| Formula | Symmetry | Case | Functional | Remark | Result |
|---|---|---|---|---|---|
| Cd2MgSe2Te | Immm, No. 71 | lattice fixed to that of Pb2MgSe2Te | GGA-PBEsol | without LO-TO splitting | maximum zone-center phonon frequency (no LO-TO splitting) 141 cm-1 |
| AuCuGa2Se4 | I-42m, No. 121 | - | r2SCAN+SOC | - | V/N 23.1 Å³ per atom |
| B2NP | P-4m2, No. 115 | (001) biaxial strain, ε_∥ = +2%, ε_⊥ = 0 | B3LYP | - | theoretical minimum vertical band gap 2.214 eV |
| Ti2PtAl3 | R-3m, No. 166 | - | EAM (force field) | doubtful: it relaxed to a cell whose proportions differ from the given one's by over 8% | softest optical mode frequency at q = 0 (negative if unstable) -63.24 cm-1 |